First-principles data

formula & space group & case & method & remark & result \\
\hline
Zr4C3N & Pm-3m & - & PBEsol & - & λ 0.359; average distance an electron travels between collisions at 300 K 10.57 nm \\
Rh$_{7}$Sn & Fm$\bar{3}$m & - & r2SCAN & - & λ 0.381; average distance an electron travels between collisions at 300 K 6.206 nm \\
TiNiSi4 & P4/mmm & +1.6% biaxial strain in the (100) plane & r2SCAN & - & λ 0.249; average distance an electron travels between collisions at 300 K 10.55 nm \\
ZrTa$_{3}$Ga$_{2}$ & Fmm2 & - & r2SCAN & - & λ 0.467; average distance an electron travels between collisions at 300 K 4.368 nm \\
TaW$_{2}$Mo & C2/m & - & r2SCAN & - & λ 0.180; average distance an electron travels between collisions at 300 K 25.81 nm \\
AlB2-type TiB$_{2}$ & P6/mmm & - & r2SCAN & - & λ 0.119; average distance an electron travels between collisions at 300 K 37.12 nm \\
Ca$_{3}$InO & Pm$\bar{3}$m & at a pressure of 2 GPa & PBEsol & doubtful & λ 0.455 \\
YCu3Zn2 & Cmmm & - & r2SCAN & - & λ 0.447; average distance an electron travels between collisions at 300 K 7.100 nm \\
TiMoCu & P4/nmm & +1.5% biaxial strain in the (100) plane, other dimensions held & r2SCAN & - & λ 0.268; average distance an electron travels between collisions at 300 K 9.407 nm \\
Ba2TiNbO6 & Fm-3m & at 6 GPa & PBEsol & - & λ 0.167; average distance an electron travels between collisions at 300 K 16.85 nm \\
Ta3CN2 & Amm2 & - & r2SCAN & - & λ 0.362; average distance an electron travels between collisions at 300 K 8.325 nm \\
TiTa$_{2}$Sb & Ama2 & - & PBEsol & doubtful & λ 1.032; average distance an electron travels between collisions at 300 K 1.308 nm \\
Rh$_{2}$PtCuAl$_{4}$ & C222 & - & r2SCAN & - & λ 0.208; average distance an electron travels between collisions at 300 K 14.94 nm \\
NbHfB$_{2}$ & Amm2 & lattice fixed to that of NbWB$_{2}$ & PBEsol & - & λ 0.274; average distance an electron travels between collisions at 300 K 12.32 nm \\
ZrNbVN$_{3}$ & Cm & lattice fixed to that of TaNbVN$_{3}$ & r2SCAN & - & λ 0.309; average distance an electron travels between collisions at 300 K 4.910 nm \\
YLaSi$_{2}$ & Pmc2$_{1}$ & lattice fixed to that of CaLaSi$_{2}$ & PBEsol & - & λ 0.343; average distance an electron travels between collisions at 300 K 4.258 nm \\